First-principles data

r2SCAN+rVV10//rev-vdW-DF2 gives MoOF2 on Mo(110) (remark: the same calculation in rev-vdW-DF2 missed its lab check on binding energies; some starts fell apart, so it may be short-lived) a harmonic free energy of adsorption at 10 Pa (200 °C) of -3.20 eV, a harmonic free energy of adsorption at 10 Pa (300 °C) of -2.91 eV and a harmonic free energy of adsorption at 10 Pa (400 °C) of -2.63 eV.